| Crystal | Symmetry | Functional | Result |
|---|---|---|---|
| tetragonal AgNaO | I4/mmm | r²SCAN shifted to the HSE06 gap | static index of refraction (electronic only) 2.05; electronic dielectric constant 4.20; refractive index at 589 nm 2.17; long-wavelength Δn 0.145; Δn(589 nm) 0.187; direct optical absorption onset E_onset at 1 μm⁻¹ 2.66 eV |
| triclinic SnPbTl2F6 | P1 | DFT-r2SCAN | Pb-site Vzz -31.4 ×10²¹ V/m²; asymmetry parameter η of the Pb EFG tensor 0.02; Sn-site Vzz -22.4 ×10²¹ V/m²; asymmetry parameter η of the Sn EFG tensor 0.03 |
| orthorhombic TaOSCl7 | Pnma | r²SCAN+rVV10 | nearest-neighbour bond length d(O–S) 1.48 Å; nearest-neighbour bond length d(S–Cl) 2.05 Å; nearest-neighbour bond length d(Ta–O) 2.24 Å; nearest-neighbour bond length d(Ta–Cl) 2.25 Å |
| monoclinic InHgTlCl4 | C2/m | r²SCAN+rVV10 | average volume per atom 37.3 A^3/atom |